With G₀W₀@r2SCAN, we obtain for YWN3 in Ama2 (start: r²SCAN) a minimum direct G0W0 band gap (r2SCAN starting point) of 2.60 eV and a minimum direct gap minus fundamental gap from G0W0 on top of r2SCAN of 0.17 eV.
With the learned potential PET-MAD, we obtain for Rb4PdSb4 in C2/m an energy above the crystal of the most stable alternative structure found, with both relaxed and evaluated by a machine-learned potential of -9 meV per atom.
With r2SCAN+rVV10, we obtain for IrSeBr in Pmmn a computed VBM–CBM gap of 0.00 eV.
With PBE, we obtain for K2MnVCl6 in P21/c a magnetic moment per atom of 0.20 μ_B/atom.
With r2SCAN+rVV10, we obtain for Ir3TeBr7 in P3m1 a volumetric mass density of 7.21 g cm⁻³, an energy relative to competing phases of 29 meV per atom and a cohesive energy of 3.59 eV per atom.
Calculations on TlCuS in P4/nmm with HSE06 yield a computed E_g^dir of 1.54 eV and a computed E_gap with SO coupling of 0.54 eV.
Calculations on RbEuCu₂Se₄ in P4mm with r2SCAN yield a heat of formation of -0.94 eV per atom.
With r2SCAN+U, we obtain for Mn3CrO6 in Ibca a magnetic moment per atom of 1.50 μ_B/atom.